{"compound": "C14H30N4O10", "space_group": "#2", "method": "r2SCAN+rVV10", "Pugh's ductility index (B/G)": 2.63, "vl [km/s]": 4.58, "shear-wave speed cs [km/s]": 2.30, "average sound velocity [km/s]": 2.58, "θD [K]": 376, "κ_min [W/mK]": 1.2}
{"compound": "FePrSi2", "space_group": "#63", "method": "r2SCAN", "remark": "metallic, and in good metals electrons carry most of the heat", "Pugh's ductility index (B/G)": 1.45, "vl [km/s]": 5.81, "shear-wave speed cs [km/s]": 3.48, "average sound velocity [km/s]": 3.85, "θD [K]": 437, "κ_min [W/mK]": 1.0}